hydroxylated (0001) surface of wurtzite ZnO with 5.6 bridging OH groups per nm², surface O atom (bonded to H and Zn, and to Si of the adsorbate; 0.6 Å above the adsorbate-free surface's top heavy atom) beside intact adsorbed trisilylamine, coverage = 0.92/nm2 | r2SCAN on r2SCAN+rVV10 geometries (remark: the slab has an unscreened polarization field; at best metastable, as a reacted form is lower; a bond of the surface opens) | Bader charge of O (ground state) -1.42 e | Bader charge of O (with the core hole, counting its charge) -0.97 e
silanol-terminated SiO2 (α-cristobalite, (101) face) with 4.9 single ≡Si–OH sites per nm², surface O atom (bonded to H and Si, and to Ga of the adsorbate; donating an H bond to O; 0.1 Å below the adsorbate-free surface's top heavy atom) beside the adsorbed product of the step O-GaCl2* + Sb(SiMe3)3 → O-GaCl(Sb(SiMe3)2)* + SiMe3Cl (earlier: GaCl3 monomer binds at O-H and loses Cl as HCl), coverage = 0.61/nm2 | r2SCAN on r2SCAN+rVV10 geometries (remark: the product may have lower forms) | Bader charge of O (ground state) -1.46 e
hexagonal La2O3 (space group P-3m1), N_{O}-Ge_{La} pair, O site (4 × La, 2.37–2.45 Å), q = +2 | r2SCAN | Bader charge of O (one atom 2.2 Å from the defect's centre) -0.95 e | Bader charge of O (one atom 2.3 Å from the defect's centre) -1.38 e | Bader charge of O (mean over 2 atoms 2.7 Å from the defect's centre) -1.35 e | Bader charge of La (one atom 2.9 Å from the defect's centre) 2.08 e | Bader charge of O (one atom 3.1 Å from the defect's centre) -1.39 e | Bader charge of La (one atom 3.2 Å from the defect's centre) 2.09 e
hydroxylated (010) face of beta-Ga2O3 bearing 5.8 terminal and 5.8 bridging OH groups per square nanometer, surface O atom (bonded to 2 Ga, and to Ti of the adsorbate; 1.8 Å below the adsorbate-free surface's top heavy atom) beside the adsorbed product of the step O-H* + Ti(OiPr)4 → O-Ti(OiPr)3* + iPrOH, coverage = 0.73/nm2 | r2SCAN on r2SCAN+rVV10 geometries (remark: the product may have lower forms) | Bader charge of O (ground state) -1.26 e | Bader charge of O (with the core hole, counting its charge) -0.77 e
OH-terminated anatase TiO2(001) (4.7 terminal OH nm⁻²), surface O atom (bonded to Ti, and to Ti of the adsorbate; accepting an H bond from O; 0.1 Å above the adsorbate-free surface's top heavy atom) beside the adsorbed product of the step O-Ti(NMe2)3* + O3 → O-Ti(NMe2)2(NMeCH2-OOOH)* (earlier: Ti(NMe2)4 binds at O-H and loses NMe2 as HNMe2), coverage = 0.78/nm2 | r2SCAN on r2SCAN+rVV10 geometries (remark: the real surface's full reconstruction is left out; the product may have lower forms) | Bader charge of O (ground state) -1.18 e | Bader charge of O (with the core hole, counting its charge) -0.74 e
zircon (ZrSiO4), V_{O}-F_{O} pair, charge -1, atom: O with 1 Si at 1.60 Å and 2 Zr at 2.04 to 2.70 Å, 4.2 Å from the defect | r2SCAN | Bader charge of O (ground state) -1.49 e | change in the Bader charge of O (from the perfect crystal) -0.01 e
monoclinic ZrO2, F_{i}-Ti_{Zr} pair, charge state -1 | r2SCAN | Bader charge of O (one atom 1.3 Å from the defect's centre) -1.22 e | Bader charge of O (one atom 2.0 Å from the defect's centre) -1.32 e | Bader charge of O (one atom 2.1 Å from the defect's centre) -1.32 e | Bader charge of O (one atom 2.2 Å from the defect's centre) -1.24 e | Bader charge of Zr (one atom 2.2 Å from the defect's centre) 2.68 e | Bader charge of Zr (one atom 2.4 Å from the defect's centre) 2.67 e
HfZrO4 (space group Pc), V_{O}-Sr_{Hf} pair, polar orthorhombic phase, alternating Hf/Zr (001) layers, charge state 0, O site coordinated by 2 Hf (2.04–2.13 Å) and 1 Zr (2.17 Å) | r2SCAN | Bader charge of O (one atom 2.4 Å from the defect's centre) -1.32 e | Bader charge of O (one atom 2.5 Å from the defect's centre) -1.36 e | Bader charge of O (one atom 2.6 Å from the defect's centre) -1.33 e | Bader charge of O (one atom 2.7 Å from the defect's centre) -1.30 e | Bader charge of O (mean over 2 atoms 2.9 Å from the defect's centre) -1.33 e | Bader charge of Hf (one atom 3.0 Å from the defect's centre) 2.59 e
monoclinic HfO2 (space group P21/c), La on Hf's site next to interstitial H, charge -2 | r2SCAN | Bader charge of O (one atom 4.0 Å from the defect's centre) -1.27 e
0.25 ML O(fcc)/Ir(111)-(2×2), O atom (bonded to S) of intact adsorbed SOCl2, coverage = 0.98/nm2 | r2SCAN on r2SCAN+rVV10 geometries (remark: at best metastable, as a reacted form is lower) | Bader charge of O (ground state) -1.18 e | Bader charge of O (with the core hole, counting its charge) -0.75 e | adsorbate's gain of Bader electrons with the core hole (which overstates the charge transfer) 0.74
TiN(111) with a complete O monolayer at the would-be N positions and 1/3 ML of H bound to O, surface O atom (bonded to 3 Ti, and to Hf of the adsorbate; 0.2 Å above the adsorbate-free surface's top heavy atom) beside reacted Hf(NEtMe)4 (turned into C12H35HfN4 (with H3 from the slab, on O)), coverage = 0.62/nm2 | r2SCAN on r2SCAN+rVV10 geometries (remark: an idealized termination; other products may be lower) | Bader charge of O (ground state) -1.35 e
clean Ni(111), O atom (in C5MoO5; bonded to C; one of 2 alike) of reacted Mo(CO)6 (split into C5MoO5 (on Ni) and CO (on Ni)), coverage = 1.20/nm2 | r2SCAN on r2SCAN+rVV10 geometries (remark: other products may be lower) | Bader charge of O (ground state) -1.11 e